r²SCAN run on Pd8Ge2Te [C2/m] finished: Re ε_r at 633 nm wavelength = -4.7, imaginary dielectric function ε_2(633 nm) = 18
r²SCAN run on VCoCuAl [F-43m] finished: Re ε_r at 633 nm wavelength = 6.2, imaginary dielectric function ε_2(633 nm) = 16
r²SCAN run on BaAu8Bi3 [P3m1] finished: Re ε_r at 633 nm wavelength = -6.6, imaginary dielectric function ε_2(633 nm) = 26
r²SCAN run on Mg3PtAl3Sn2 [P-62m] finished: Re ε_r at 633 nm wavelength = 8.3, imaginary dielectric function ε_2(633 nm) = 42
r²SCAN run on In2Ga6Sn [P-3m1] finished: Re ε_r at 633 nm wavelength = -46, imaginary dielectric function ε_2(633 nm) = 29
r²SCAN run on Pd5AgAu2 [Pbam] finished: Re ε_r at 633 nm wavelength = -9.6, imaginary dielectric function ε_2(633 nm) = 17
r²SCAN run on HfTa5Nb4 [P4/mmm] finished: Re ε_r at 633 nm wavelength = -4.9, imaginary dielectric function ε_2(633 nm) = 10
r²SCAN run on Hf6Ge2B [P-62m] finished: Re ε_r at 633 nm wavelength = 7.8, imaginary dielectric function ε_2(633 nm) = 28
r²SCAN run on Ag2Au3Sn2 [P-1] finished: Re ε_r at 633 nm wavelength = -11, imaginary dielectric function ε_2(633 nm) = 23
r²SCAN run on CeReH9 [P6_3/mmc] finished: Re ε_r at 633 nm wavelength = 3.4, imaginary dielectric function ε_2(633 nm) = 1.4
r²SCAN run on Mg2RhZn [Pm] finished: Re ε_r at 633 nm wavelength = -2.6, imaginary dielectric function ε_2(633 nm) = 15
r²SCAN run on TiNbSnB [P-6m2] finished: Re ε_r at 633 nm wavelength = 11, imaginary dielectric function ε_2(633 nm) = 19
r²SCAN run on Mg8PtSn2 [Immm] finished: Re ε_r at 633 nm wavelength = -3.0, imaginary dielectric function ε_2(633 nm) = 43
r²SCAN run on Zr2Se [P6_3/mmc] finished: Re ε_r at 633 nm wavelength = 10, imaginary dielectric function ε_2(633 nm) = 21
r²SCAN run on Y2IrPd3Ga4 [P-4m2] finished: Re ε_r at 633 nm wavelength = -7.1, imaginary dielectric function ε_2(633 nm) = 14
r²SCAN run on Ca2LaAu2 [P2_1/m] finished: Re ε_r at 633 nm wavelength = -7.9, imaginary dielectric function ε_2(633 nm) = 11